{"formula": "OH-terminated amorphous HfO₂ (6.7 OH nm⁻²)", "case": "(cyclopentadienyl)indium adsorbed on a full inhibitor layer of (dimethylamino)trimethylsilane (bound by SiMe3(NMe2) + H* → SiC3H9* + C2H7N; 2.5 per nm²), 1.19 nm² cell", "xc": "transition-state theory on r²SCAN+rVV10", "remark": "not checked against measurements; one patch of a glass that a learned potential made; with estimated vibrations", "Ea(molecular desorption, 250 °C) in the Arrhenius rate law [eV]": 0.56, "log10(A_des / s⁻¹) for molecular desorption at 250 °C": 16.1, "common logarithm of k_des in s⁻¹ for the molecularly adsorbed species leaving intact at 150 °C": 9.4, "common logarithm of k_des in s⁻¹ for the molecularly adsorbed species leaving intact at 250 °C": 10.7, "common logarithm of k_des in s⁻¹ for the molecularly adsorbed species leaving intact at 350 °C": 11.6}
{"formula": "bare ruthenium(0001)", "case": "bis(ethylcyclopentadienyl)ruthenium adsorbed on a full inhibitor layer of FC6H4NH2 (bound by FC6H4NH2 → C6H5NF* + ½ H2; 2.5 per nm²), less one molecule per cell,, 1.57 nm² cell", "xc": "transition-state theory on r²SCAN+rVV10", "remark": "not checked against measurements; with estimated vibrations", "Ea(molecular desorption, 250 °C) in the Arrhenius rate law [eV]": 0.98, "log10(A_des / s⁻¹) for molecular desorption at 250 °C": 18.2, "common logarithm of k_des in s⁻¹ for the molecularly adsorbed species leaving intact at 150 °C": 6.6, "common logarithm of k_des in s⁻¹ for the molecularly adsorbed species leaving intact at 250 °C": 8.8, "common logarithm of k_des in s⁻¹ for the molecularly adsorbed species leaving intact at 350 °C": 10.3}
{"formula": "clean TiN (100) facet", "case": "Mo(CO)6 adsorbed on a full inhibitor layer of (dimethylamino)dimethyl(octyl)silane (bound by SiMe2(nOct)(NMe2) → SiC12H28N* + ½ H2; 1.1 per nm²), 1.78 nm² cell", "xc": "transition-state theory on rev-vdW-DF2//r²SCAN+rVV10", "remark": "not checked against measurements; with estimated vibrations", "Ea(molecular desorption, 250 °C) in the Arrhenius rate law [eV]": 0.72, "common logarithm of k_des in s⁻¹ for the molecularly adsorbed species leaving intact at 150 °C": 10.3, "common logarithm of k_des in s⁻¹ for the molecularly adsorbed species leaving intact at 250 °C": 11.9, "common logarithm of k_des in s⁻¹ for the molecularly adsorbed species leaving intact at 350 °C": 13.0}
{"formula": "OH-terminated amorphous SiO₂ (4.1 OH nm⁻²)", "case": "trihydrido(trimethylamine)aluminium adsorbed, 1.45 nm² cell", "xc": "transition-state theory on rev-vdW-DF2//r²SCAN+rVV10", "remark": "not checked against measurements; one patch of a glass that a learned potential made; the slab has a lower form", "Ea(molecular desorption, 250 °C) in the Arrhenius rate law [eV]": 1.01, "common logarithm of k_des in s⁻¹ for the molecularly adsorbed species leaving intact at 150 °C": 4.8, "common logarithm of k_des in s⁻¹ for the molecularly adsorbed species leaving intact at 250 °C": 7.1, "common logarithm of k_des in s⁻¹ for the molecularly adsorbed species leaving intact at 350 °C": 8.6, "common logarithm of k_des in s⁻¹ for the molecularly adsorbed species leaving intact at 450 °C": 9.7}